Simulation summary

PbCdTe2 [R-3m], (11-20) surface plane, 4.4 Å thick / DFT-PBEsol / ionisation energy 4.8 eV
InAlPAs [R3m], (11-20) surface plane, 6.2 Å thick / PBEsol+D3 / ionisation energy 5.2 eV
antifluorite sodium telluride, (110) surface plane, 10.2 Å thick / HSE06@PBE / ionisation energy 5.2 eV
m-hafnium oxide, (010) surface plane, 5.2 Å thick / RPBE / ionisation energy 3.8 eV
2H-WTe2 [P63/mmc], sheet, 3 layers / HSE06@PBE / ionisation energy 4.6 eV
wurtzite aluminum arsenide, (11-20) surface plane, 8.1 Å thick / DFT (r2SCAN) / ionisation energy 5.8 eV [experiment: AlAs (F-43m): ionisation energy 6 eV]
quartz-type germanium dioxide, (0001) surface plane, 11.4 Å thick / DFT-PBE / ionisation energy 8.3 eV
SrCa3O4 [C2/m], (010) surface plane, 3.4 Å thick / HSE06@PBE / ionisation energy 4.8 eV
HfSnN2Cl2, sheet / hybrid DFT (HSE06) / ionisation energy 7.8 eV
rhombohedral chromium(III) chloride [R-3], two-dimensional crystal, 2L / DFT (LDA) / ionisation energy 6.6 eV
HfTiS4 [Pc], (010) surface plane, 6.2 Å thick / revPBE / ionisation energy 6.4 eV
zinc silicon phosphide [R3m], (11-20) surface plane, 7.5 Å thick / DFT-PBE / ionisation energy 5.3 eV